DFT results

NiZnSb [F-43m] was studied in DFT (r2SCAN), where its mean Ni Bader volume equals 13.8 Å^3, its mean Zn Bader volume equals 13.6 Å^3 and its mean Sb Bader volume equals 23.5 Å^3.
Within DFT (r2SCAN), the yttrium palladium phosphide YPd$_{7}$P$_{2}$ [I4/mmm] is found to have a mean Y Bader volume of 13.2 Å^3, a mean Pd Bader volume of 17.2 Å^3 and a mean P Bader volume of 13.1 Å^3.
Within DFT (r2SCAN), HgCo(SCN)$_{4}$ [I-4] is found to have a mean Hg Bader volume of 24.1 Å^3, a mean Co Bader volume of 11.5 Å^3, a mean C Bader volume of 11.6 Å^3, a mean N Bader volume of 20.1 Å^3 and a mean S Bader volume of 29.5 Å^3.
C$_{3}$S$_{2}$Cl$_{4}$ [P2$_{1}$/c] was studied in r2SCAN+rVV10, where its mean C Bader volume equals 9.2 Å^3, its mean S Bader volume equals 22.6 Å^3 and its mean Cl Bader volume equals 29.2 Å^3.
Within r2SCAN+rVV10, Sr$_{4}$Pd$_{3}$Bi$_{8}$ intermetallic [P-4m2] is found to have a mean Sr Bader volume of 19.9 Å^3, a mean Pd Bader volume of 22.6 Å^3 and a mean Bi Bader volume of 37.6 Å^3.
C14 Cu$_{2}$Cd was studied in DFT (r2SCAN), where its mean Cu Bader volume equals 13.0 Å^3 and its mean Cd Bader volume equals 16.9 Å^3.
La2Pd4ZnP3 [P-4m2] was studied in DFT (r2SCAN), where its mean La Bader volume equals 20.7 Å^3, its mean Pd Bader volume equals 18.0 Å^3, its mean Zn Bader volume equals 13.4 Å^3 and its mean P Bader volume equals 18.0 Å^3.
B2 YbRh was studied in DFT (r2SCAN), where its mean Yb Bader volume equals 14.5 Å^3 and its mean Rh Bader volume equals 23.4 Å^3.
Within DFT (r2SCAN), La$_{2}$Co$_{3}$ intermetallic [Immm] is found to have a mean La Bader volume of 23.0 Å^3 and a mean Co Bader volume of 17.8 Å^3.
Within DFT (r2SCAN), the scandium chromium carbide Sc$_{2}$CrC$_{2}$ [C2/m] is found to have a mean Sc Bader volume of 10.6 Å^3, a mean Cr Bader volume of 15.7 Å^3 and a mean C Bader volume of 15.4 Å^3.
CaLaPd$_{5}$Ga$_{2}$ intermetallic [P4/mmm] was studied in DFT (r2SCAN), where its mean Ca Bader volume equals 14.0 Å^3, its mean La Bader volume equals 18.5 Å^3, its mean Pd Bader volume equals 20.2 Å^3 and its mean Ga Bader volume equals 17.4 Å^3.
Sr$_{5}$Zn$_{4}$Al intermetallic [P4/mmm] was studied in DFT (r2SCAN), where its mean Sr Bader volume equals 22.0 Å^3, its mean Zn Bader volume equals 36.5 Å^3 and its mean Al Bader volume equals 40.5 Å^3.
Within r2SCAN+U, the chromium tungsten oxide CrWO$_{4}$ [P2$_{1}$/c] is found to have a mean Cr Bader volume of 7.8 Å^3, a mean W Bader volume of 9.7 Å^3 and a mean O Bader volume of 11.7 Å^3.
SrCu4Sn2 [I4/mcm] was studied in DFT (r2SCAN), where its mean Sr Bader volume equals 19.7 Å^3, its mean Cu Bader volume equals 15.1 Å^3 and its mean Sn Bader volume equals 24.7 Å^3.
Pd$_{8}$AgBi$_{2}$ intermetallic [Immm] was studied in DFT (r2SCAN), where its mean Pd Bader volume equals 17.0 Å^3, its mean Ag Bader volume equals 15.4 Å^3 and its mean Bi Bader volume equals 20.1 Å^3.
CsAlP$_{2}$Se$_{2}$S$_{5}$ [C2] was studied in r2SCAN+rVV10, where its mean Cs Bader volume equals 37.8 Å^3, its mean Al Bader volume equals 5.0 Å^3, its mean P Bader volume equals 11.6 Å^3, its mean Se Bader volume equals 34.9 Å^3 and its mean S Bader volume equals 30.2 Å^3.